Simulation summary

orthorhombic TaIrBe (space group Pnma, No. 62) was studied in r²SCAN, where its E_f equals -0.63 eV per atom.